{"compound": "CsRb2Au3Bi2", "space_group": "R-3m, no. 166", "method": "optPBE-vdW", "calculated minimum vertical band gap [eV]": 1.147}